dolomite-type SrSn(BO3)2 was studied in DFT (PBE), where its density equals 4.37 g/cm³, its energy above competing phases equals -15 meV/atom and its cohesive energy equals 6.00 eV/atom. Within r²SCAN+D4, C7H12N2Cl2 in C2/m, #12 is found to have a computed least direct gap of 3.91 eV.